{"compound": "amorphous multicomponent oxide with In, Ga and Zn cations in a mole ratio of 3:1:2", "system": "O atom (bonded to 2 In and 1 Ga; 3.13 Å from the defect) at an O vacancy (charge 0; the missing O was bonded to 3 In; nearest metals In at 1.8 Å, In at 1.8 Å, In at 2.1 Å, Ga at 3.6 Å and Zn at 3.7 Å)", "method": "DFT (r2SCAN)", "remark": "not checked against measurements; a learned potential made the glass; with the core hole its sign may differ", "initial-state O 1s binding-energy shift (relative to its element's mean in the defect-free film) [eV]": 0.12, "initial-state O 1s binding-energy shift (relative to the same atom without the defect) [eV]": 0.07}
{"compound": "a-In-Ga-O (cation ratio In:Ga = 1:2)", "system": "O atom (bonded to 2 Ga; 3.71 Å from the defect) at interstitial H (charge -1; as a hydroxyl; nearest metals In at 2.6 Å, In at 2.7 Å, Ga at 2.9 Å, Ga at 3.0 Å and Ga at 3.2 Å)", "method": "DFT (r2SCAN)", "remark": "not checked against measurements; a learned potential made the glass; metals trap two of the electrons, and in HSE06 such forms are almost never as stable as charge +1; includes a lasting rearrangement of the glass; without the cell's charged background, about 0.2 eV higher per unit of positive charge; with the core hole its sign may differ", "initial-state O 1s binding-energy shift (relative to its element's mean in the defect-free film) [eV]": -0.29, "initial-state O 1s binding-energy shift (relative to the same atom without the defect) [eV]": 0.01}